Computed values

formula; case; functional; remark; log10 of the rate coefficient for desorption of the gaseous product in s⁻¹ at 250 °C; log10 of the probability of reaction per gas-surface collision at 250 °C
β-Si3N4(0001) with 6.0 OH and 6.0 NH per nm², carrying the product of O-H* + MoOF4 → O-MoOF3* + HF; reaction MoOF3* + H2 → MoHOF2* + HF, 1.50 nm² supercell, gas pressure 10 Pa; transition-state theory on r²SCAN+rVV10; "not checked against measurements; the precursor's own reaction is doubtful; the slab has a lower form"; 9.6; -18.1